Computed values

1. CuCr2F8 in P21/c: r2SCAN+U maximum local magnetic moment 2.38 Bohr magnetons, μ_0M 0.00 T, energy by which FM order is favored over the best competing order -18 meV per magnetic atom
2. Cu2WS4 in I-42m: DFT-PBE theoretical density 4.09 g cm⁻³, decomposition energy (negative if stable) 0 meV/atom, cohesive energy (E_coh) 4.43 eV per atom
3. CsCuMnF6 in P-1: r2SCAN+U maximum local magnetic moment 3.32 Bohr magnetons, μ_0M 0.25 T, energy by which FM order is favored over the best competing order -22 meV per magnetic atom
4. CeMg2C2 in P-3m1: DFT (r2SCAN) theoretical density 4.71 g cm⁻³, decomposition energy (negative if stable) 141 meV/atom, cohesive energy (E_coh) 4.57 eV per atom
5. MgPb in P-6m2: DFT (r2SCAN) formation enthalpy -0.03 eV per atom
6. Li11Bi2I5 in R3m: r2SCAN+rVV10 theoretical density 3.77 g cm⁻³, decomposition energy (negative if stable) 26 meV/atom, cohesive energy (E_coh) 2.69 eV per atom
7. K3AgCoO4 in C2: DFT (r2SCAN) calculated electronic band gap 1.31 eV
8. Eu2SeF2 in P-3m1: r2SCAN+rVV10 theoretical density 6.72 g cm⁻³, decomposition energy (negative if stable) 33 meV/atom, cohesive energy (E_coh) 5.24 eV per atom